Sr4Cu2O7 [P21/c] by r2SCAN + spin-orbit coupling (remark: The undoped crystal's own electrons and holes change the coefficient by 10 μV/K or more up to 10¹⁹ per cm³ at 900 K, and the second set's often at heavier doping and lower temperature too. Those values hang on the gap, and on giving electrons and holes the same relaxation time. r2SCAN usually makes a gap too narrow. HSE06 gives these bands a gap of 2.18 eV) => 600 K intrinsic carrier concentration 2.6e+16 cm^-3, 900 K intrinsic carrier concentration 1.9e+18 cm^-3